According to r2SCAN, MnAu5 (Cmmm, orthorhombic) has a rigidity modulus of 23.6 GPa, a Young's modulus (Y) of 67.1 GPa, a transverse contraction ratio of 0.42, a density ρ of 16.7 g/cm³, an incompressibility K of 143 GPa and an elastic anisotropy index Aᵁ of 0.66. At the r2SCAN level, LaAgGa (P-6m2, hexagonal) shows an Im ε_inter at ħω = 0.5 eV of 44, an Im ε_inter at ħω = 0.75 eV of 37, an Im ε_inter at ħω = 1 eV of 39, an Im ε_inter at ħω = 1.25 eV of 24, an Im ε_inter at ħω = 1.5 eV of 28 and an Im ε_inter at ħω = 2 eV of 19.